## Si vacancy near the interface of pseudomorphic Si0.5Ge0.5 on Si(001), site bonded to 1 Ge + 3 Si, 0.7 Å into Si from interface 1
HSE06 results
remark: one site in one model; one charge is only metastable; the defect moves or rebonds away from this site; a nearby site is lower; a lower state of another sort isn't counted; this method missed its lab check
defect transition level (0/-1) above E_V of Si0.5Ge0.5: -0.29 eV
trap depth below the Si0.5Ge0.5 conduction band edge, 0/-1 transition: 1.03 eV
thermodynamic charge-state transition energy (0/-1) from the top of the silicon valence band: 0.22 eV
E_CBM(Si) − ε(0/-1): 0.91 eV

## O vacancy with added N near the interface of SiO2 on Si0.5Ge0.5(001) strained to Si, in the Si0.5Ge0.5, 0.3 Å away from interface 1
TASK results
remark: one site in one model; one charge is only metastable; the same calculation in HSE06 missed its lab check
defect transition level (0/-1) above E_V of Si0.5Ge0.5: -0.48 eV